First-principles data

L10 MnNi
functional: HISS
density of states within about 0.2 eV of the Fermi energy: 0.119 states/eV per atom
spin polarization ratio near the Fermi energy: 100 %
highest spin magnetic moment among all atomic sites: 4.143 Bohr magnetons

MoSi<sub>2</sub>Ti<sub>3</sub> (P-3m1)
functional: HSE
density of states within about 0.2 eV of the Fermi energy: 0.497 states/eV per atom

L12 Au<sub>3</sub>Cu, -1% biaxial strain in the (110) plane
functional: WC
remark: doubtful: the k-mesh, or the interpolation on it, may be too coarse
density of states within about 0.2 eV of the Fermi energy: 0.315 states/eV per atom
average band velocity magnitude at E<sub>F</sub>: 8.375 10⁵ m/s

V2ZnPd5 (I4/mmm)
functional: DFT-LDA
density of states within about 0.2 eV of the Fermi energy: 1.145 states/eV per atom
spin polarization ratio near the Fermi energy: 92.14 %
highest spin magnetic moment among all atomic sites: 1.784 Bohr magnetons

Au<sub>5</sub>Ta (C2/m), at 9 GPa
functional: GGA-PBEsol
density of states within about 0.2 eV of the Fermi energy: 0.437 states/eV per atom

Al<sub>2</sub>RuY (Cmcm)
functional: optB86b-vdW
density of states within about 0.2 eV of the Fermi energy: 0.708 states/eV per atom

GeMn<sub>2</sub>Pt (P4/mmm), -1.2% uniaxial strain along [100]
functional: r²SCAN
density of states within about 0.2 eV of the Fermi energy: 0.509 states/eV per atom
average band velocity magnitude at E<sub>F</sub>: 5.022 10⁵ m/s
spin polarization ratio near the Fermi energy: 13.49 %
highest spin magnetic moment among all atomic sites: 3.985 Bohr magnetons
strain energy per atom: 0.571 meV atom⁻¹
uniaxial tensile stress (negative in compression): -1.135 GPa

Se<sub>2</sub>Ti<sub>3</sub> (I4/mmm), on the lattice of Hf3Se2
functional: BEEF-vdW
density of states within about 0.2 eV of the Fermi energy: 0.671 states/eV per atom